With r2SCAN ΔSCF, we obtain for a Zr atom (bonded to 5 O at 1.94 to 2.32 Å; 3.4 Å into the amorphous ZrO2 from the electrode's outer plane) in a stack of amorphous ZrO2 between TiN(001) electrodes with 5.2 more O per nm² (remark: atoms' shifts narrowly missed their lab check; one small model of the interface; a final state screened by an electron from the metal, up to 1 eV under the poorly screened one; the oxide's binding energies are probably too high) a ΔBE (Zr 3d, Fermi-referenced solid minus vacuum-referenced ZrF4 gas) of -9.18 eV.